Simulation summary

According to r2SCAN+rVV10, a surface O atom (bonded to Hf, and to Ge of the adsorbate; accepting an H bond from O; level with the adsorbate-free surface's top heavy atom) beside reacted GeCl4 (split into Cl3Ge (on O) and Cl (on Hf)) on amorphous HfO2 bearing 6.7 OH groups per square nanometer (surface concentration Γ = 0.84 nm⁻²) (remark: one small patch, and a learned potential made the glass; other products may be lower) has a bond length d(O-Hf) of 2.14 Å, an O(surface)-Ge(adsorbate) bond distance of 1.72 Å and a H···A contact length of the accepted hydrogen bond (D = O) of 1.46 Å.